DFT results

When a Ta–H defect pair (Ta_Zr–H_i) in baddeleyite (ZrO2) (charge 0, C1 symmetry, local vibrational mode: the highest of 3, mainly a stretch of Ta-H) is calculated with r2SCAN meta-GGA, the Δω_harm (H→D at the defect) is -544.1 cm^-1 and the harmonic H/D frequency ratio with the defect's H replaced by D is 1.406. When a C–Na defect pair (C_Si–Na_i) in alpha-quartz SiO2 (charge +1, C1 symmetry, local vibrational mode: the 4th highest of 5, in a phonon gap) is calculated with r2SCAN meta-GGA (remark: its lab check passed, but had no case like this), the harmonic vibrational frequency shift on substituting ¹³C for the defect's ¹²C is -14.4 cm^-1. When a C-vacancy complex (C_Si–v_Si) in diamond cubic Si (charge -2, C1 but nearly Cs symmetry, local vibrational mode: the 2nd highest of 2) is calculated with r2SCAN meta-GGA (remark: the ground state's spin is unsure), the harmonic vibrational frequency shift on substituting ¹³C for the defect's ¹²C is -24.6 cm^-1 and the harmonic frequency shift on substituting ³⁰Si for ²⁸Si at a neighboring site 1.87 Å from the defect C atom is -3.0 cm^-1. We ran r2SCAN meta-GGA on a Zn–H defect pair (Zn_In–H_i) in cubic In2O3 (charge 0, C1 symmetry, local vibrational mode: the highest of 3, mainly a stretch of O-H) (remark: rough, as the stretch pulls hard on its neighbours) and found that its Δω_harm (H→D at the defect) is -770.6 cm^-1, its harmonic H/D frequency ratio with the defect's H replaced by D is 1.367 and its harmonic wavenumber shift Δν for ¹⁸O-for-¹⁶O substitution at one oxygen atom 1.01 Å from the defect's hydrogen is -10.7 cm^-1.